First-principles data

Q: What does PET-OMat-S (machine-learned potential) give for the tantalum palladium phosphide TaPd2P2 in No. 164 (remark: without LO-TO splitting)?
A: The highest-frequency Γ mode without LO–TO splitting is 320 cm^-1.

Q: What does PET-OMAD-S (machine-learned potential) give for the indium aluminum antimonide InAl5Sb6 in No. 156 (remark: without LO-TO splitting)?
A: The highest-frequency Γ mode without LO–TO splitting is 317 cm^-1.

Task: estimate the r2SCAN result for Cs2K2ZnP2 in R-3m (-0.75% biaxial strain in the (11-20) plane) (remark: without LO-TO splitting).
Answer: highest-frequency Γ mode without LO–TO splitting 418 cm^-1

Task: estimate the PBEsol result for the sodium lead cadmium chloride Na2PbCdCl6 in No. 146 (uniaxial strain ε = +1.5% along [1-100]) (remark: without LO-TO splitting).
Answer: highest-frequency Γ mode without LO–TO splitting 245 cm^-1

Q: What does r2SCAN+D3(BJ) give for Y2H2SeS3 in Pm (remark: doubtful: the cell may not be fully relaxed; without LO-TO splitting)?
A: The highest-frequency Γ mode without LO–TO splitting is 2642 cm^-1.

Q: What does r2SCAN give for GeSn9 in No. 160 ((0001) biaxial strain, ε = +3%) (remark: without LO-TO splitting)?
A: The highest-frequency Γ mode without LO–TO splitting is 206 cm^-1.

Task: estimate the MACE-MPA-0 (machine-learned potential) result for intermetallic Ag3PdNi in No. 10 (at 16 GPa) (remark: without LO-TO splitting).
Answer: highest-frequency Γ mode without LO–TO splitting 260 cm^-1

Q: What does rVV10 give for SrGa2H6 in R3m (on the lattice of RaGa2H6) (remark: without LO-TO splitting)?
A: The highest-frequency Γ mode without LO–TO splitting is 1744 cm^-1.

Task: estimate the PET-OMat-S (machine-learned potential) result for the niobium tungsten molybdenum carbide Nb2W2MoC5 in No. 156 (remark: without LO-TO splitting).
Answer: highest-frequency Γ mode without LO–TO splitting 717 cm^-1

Task: estimate the r2SCAN result for the strontium lanthanum platinum germanide SrLaPt2Ge6 in No. 38 (remark: without LO-TO splitting).
Answer: highest-frequency Γ mode without LO–TO splitting 249 cm^-1

Q: What does LDA give for the lithium thallium phosphide Li2TlP in No. 225 (remark: without LO-TO splitting)?
A: The highest-frequency Γ mode without LO–TO splitting is 288 cm^-1.

Task: estimate the PBEsol result for the lead tin selenide PbSn3Se4 in No. 65 (remark: without LO-TO splitting).
Answer: highest-frequency Γ mode without LO–TO splitting 147 cm^-1